Within r2SCAN+rVV10, rock salt-type AlN:Ga (16.7% of cations) (fully relaxed, single Al40Ga8N48 SQS) is found to have an effective coordination number of aluminum of 6.0, an average bond distance of Al to its bonded neighbors of 2.026 Å, an effective coordination number of gallium of 6.0, an average bond distance of Ga to its bonded neighbors of 2.065 Å, an effective coordination number of nitrogen of 6.0 and an average bond distance of N to its bonded neighbors of 2.032 Å.
planar-constrained hexagonal h-Al0.67Sc0.33N with 8.33% of the cations replaced by Y (fully relaxed, single Al28Sc16Y4N48 SQS) was studied in r2SCAN+rVV10, where its effective coordination number of aluminum equals 4.4, its average bond distance of Al to its bonded neighbors equals 1.984 Å, its effective coordination number of scandium equals 4.8, its average bond distance of Sc to its bonded neighbors equals 2.122 Å, its effective coordination number of yttrium equals 4.9 and its average bond distance of Y to its bonded neighbors equals 2.230 Å.
Sc-doped wurtzite AlN with Sc on 8.33% of cation sites (film orientation (0001), +1% biaxial strain, Al44Sc4N48 simulation cell, one quasi-random structure) was studied in r2SCAN+rVV10, where its effective coordination number of aluminum equals 4.0, its average bond distance of Al to its bonded neighbors equals 1.903 Å, its effective coordination number of scandium equals 4.0, its average bond distance of Sc to its bonded neighbors equals 2.066 Å, its effective coordination number of nitrogen equals 3.9 and its average bond distance of N to its bonded neighbors equals 1.911 Å.
Y-doped wurtzite Al0.75Sc0.25N with Y on 12.5% of cation sites (fully relaxed, single Al30Sc12Y6N48 SQS) was studied in r2SCAN+rVV10, where its effective coordination number of aluminum equals 3.9, its average bond distance of Al to its bonded neighbors equals 1.912 Å, its effective coordination number of yttrium equals 4.2, its average bond distance of Y to its bonded neighbors equals 2.220 Å, its effective coordination number of scandium equals 4.0 and its average bond distance of Sc to its bonded neighbors equals 2.092 Å.
Within r2SCAN+rVV10, Ga-doped wurtzite Al0.67Sc0.33N with Ga on 8.33% of cation sites (film orientation (0001), -2% biaxial strain, Al28Sc16Ga4N48 simulation cell, one quasi-random structure) is found to have an effective coordination number of aluminum of 4.0, an average bond distance of Al to its bonded neighbors of 1.893 Å, an effective coordination number of scandium of 4.0, an average bond distance of Sc to its bonded neighbors of 2.058 Å, an effective coordination number of gallium of 4.0 and an average bond distance of Ga to its bonded neighbors of 1.945 Å.
layered hexagonal Al0.75Sc0.25N (layers constrained to be planar) doped with 12.5% Be on the cation sublattice and charge-compensated by 4.17% vacancies on the N sublattice (fully relaxed, single Al30Sc12Be6N46 SQS) was studied in r2SCAN+rVV10, where its effective coordination number of aluminum equals 4.4, its average bond distance of Al to its bonded neighbors equals 1.947 Å, its effective coordination number of beryllium equals 3.4, its average bond distance of Be to its bonded neighbors equals 1.817 Å, its effective coordination number of scandium equals 4.8 and its average bond distance of Sc to its bonded neighbors equals 2.102 Å.
Within r2SCAN+rVV10, wz-AlN:Mg,Hf with 8.33% Mg and 8.33% Hf as percentages of all cation sites (fully relaxed, single Al40Mg4Hf4N48 SQS) is found to have an effective coordination number of aluminum of 4.0, an average bond distance of Al to its bonded neighbors of 1.896 Å, an effective coordination number of magnesium of 4.0, an average bond distance of Mg to its bonded neighbors of 2.053 Å, an effective coordination number of hafnium of 4.0 and an average bond distance of Hf to its bonded neighbors of 2.038 Å.
hexagonal wurtzite Al0.67Sc0.33N with a cation-site Ca fraction of 2.08% and an anion-site O fraction of 2.08% (fully relaxed, single Al31Sc16CaN47O SQS) was studied in r2SCAN+rVV10, where its effective coordination number of aluminum equals 4.0, its average bond distance of Al to its bonded neighbors equals 1.908 Å, its effective coordination number of scandium equals 4.0, its average bond distance of Sc to its bonded neighbors equals 2.074 Å, its effective coordination number of calcium equals 3.9 and its average bond distance of Ca to its bonded neighbors equals 2.236 Å.
AlN in the layered hexagonal phase, with the layers constrained to be flat (-1% biaxial strain relative to the wurtzite phase's (0001) plane) was studied in r2SCAN+rVV10, where its effective coordination number of aluminum equals 3.3, its average bond distance of Al to its bonded neighbors equals 1.794 Å, its effective coordination number of nitrogen equals 3.3 and its average bond distance of N to its bonded neighbors equals 1.794 Å.
ZB AlN containing 33.3% scandium (cation basis) (fully relaxed, single Al32Sc16N48 SQS) was studied in r2SCAN+rVV10, where its effective coordination number of aluminum equals 4.0, its average bond distance of Al to its bonded neighbors equals 1.910 Å, its effective coordination number of scandium equals 4.0, its average bond distance of Sc to its bonded neighbors equals 2.073 Å, its effective coordination number of nitrogen equals 3.8 and its average bond distance of N to its bonded neighbors equals 1.949 Å.
Within r2SCAN+rVV10, layered h-AlN (constrained flat) doped with 8.33 cat.% Ca and with O on 8.33% of the anion sites (fully relaxed, single Al44Ca4N44O4 SQS) is found to have an effective coordination number of aluminum of 4.5, an average bond distance of Al to its bonded neighbors of 1.942 Å, an effective coordination number of calcium of 4.9, an average bond distance of Ca to its bonded neighbors of 2.220 Å, an effective coordination number of nitrogen of 4.4 and an average bond distance of N to its bonded neighbors of 1.953 Å.
Within r2SCAN+rVV10, (Ca, Si) co-doped layered hexagonal AlN with 8.33% Ca and 8.33% Si on the cation sites, layers held flat (Al40Ca4Si4N48 SQS supercell, one configuration, coherent with wurtzite (0001) at +1% biaxial strain) is found to have an effective coordination number of aluminum of 3.6, an average bond distance of Al to its bonded neighbors of 1.849 Å, an effective coordination number of calcium of 4.5, an average bond distance of Ca to its bonded neighbors of 2.137 Å, an effective coordination number of silicon of 3.9 and an average bond distance of Si to its bonded neighbors of 1.781 Å.
Within r2SCAN+rVV10, rock salt-type Al0.75Sc0.25N:B (12.5% of cations) (fully relaxed, single Al30Sc12B6N48 SQS) is found to have an effective coordination number of aluminum of 5.4, an average bond distance of Al to its bonded neighbors of 2.032 Å, an effective coordination number of scandium of 5.7, an average bond distance of Sc to its bonded neighbors of 2.162 Å, an effective coordination number of boron of 3.1 and an average bond distance of B to its bonded neighbors of 1.506 Å.
rock salt Al0.67Sc0.33N whose anion sites are 12.5% O and whose cation sites are 4.17% vacant, the vacancies compensating the O (fully relaxed, single Al30Sc16N42O6 SQS) was studied in r2SCAN+rVV10, where its effective coordination number of aluminum equals 5.7, its average bond distance of Al to its bonded neighbors equals 2.050 Å, its effective coordination number of scandium equals 5.9, its average bond distance of Sc to its bonded neighbors equals 2.151 Å, its effective coordination number of nitrogen equals 5.7 and its average bond distance of N to its bonded neighbors equals 2.087 Å.
h-AlN (layers fixed flat) with 16.7% B on the cation sublattice in fully substituted c-axis columns (variable-cell relaxation to zero stress, Al40B8N48 supercell) was studied in r2SCAN+rVV10, where its effective coordination number of aluminum equals 4.1, its average bond distance of Al to its bonded neighbors equals 1.909 Å, its effective coordination number of boron equals 2.9, its average bond distance of B to its bonded neighbors equals 1.580 Å, its effective coordination number of nitrogen equals 3.4 and its average bond distance of N to its bonded neighbors equals 1.811 Å.
planar-constrained hexagonal h-AlN with 8.33% of the cations replaced by Y (fully relaxed, single Al44Y4N48 SQS) was studied in r2SCAN+rVV10, where its effective coordination number of aluminum equals 4.5, its average bond distance of Al to its bonded neighbors equals 1.954 Å, its effective coordination number of yttrium equals 4.9, its average bond distance of Y to its bonded neighbors equals 2.203 Å, its effective coordination number of nitrogen equals 4.4 and its average bond distance of N to its bonded neighbors equals 1.964 Å.